Simulation summary

## otherwise H-passivated Si(001)-(2×1) surface, band of the rock of SiH3 bonded to Ge (2 modes per cell) at the reacting site after the step SiH4(g) → SiH3* + H* (at the two atoms of one dimer (bare Si and bare Ge)), in-plane cell area of 2.4 nm²
r2SCAN+rVV10 results
remark: the product may have lower forms
intensity-weighted mean harmonic frequency: 509 cm-1
harmonic wavenumber after deuteration (H → D): 381 cm-1

## α-quartz SiO2 (P3221), Mg on Si's site next to P on Si's site, charge -1, C1 symmetry, local vibrational mode: the highest of 2, mainly a stretch of O-P
DFT-r2SCAN results
remark: its lab check passed, but had no case like this; may lie within the host's longitudinal optical band
vibrational frequency in the harmonic approximation: 1293 cm-1
harmonic vibrational frequency with ¹⁸O substituted for ¹⁶O at an O site 1.47 Å from the defect P atom: 1259 cm-1

## (0001) face of beta-Si₃N₄ carrying 6.0 NH₂ sites and 6.0 NH sites per nm², band of the symmetric N-H stretch of weakly hydrogen-bonded NH2 bonded to Hf and Si (one mode per cell) at the reacting site after the step N-H* + Hf(OMe)4 → N-Hf(OMe)3* + MeOH, in-plane cell area of 1.5 nm²
rev-vdW-DF2 results
remark: such values missed their lab check in r2SCAN+rVV10; the product may have lower forms
vibrational frequency in the harmonic approximation: 3373 cm-1

## monoclinic HfO₂ (P2₁/c), nearest-neighbor Ti_Hf–Oᵢ pair, charge 0, at a 3-fold site of O, C1 symmetry, local vibrational mode: the only one, mainly a stretch of O-O
RPBE at r2SCAN's lattice results
remark: its lab check passed, but had no case like this
vibrational frequency in the harmonic approximation: 860 cm-1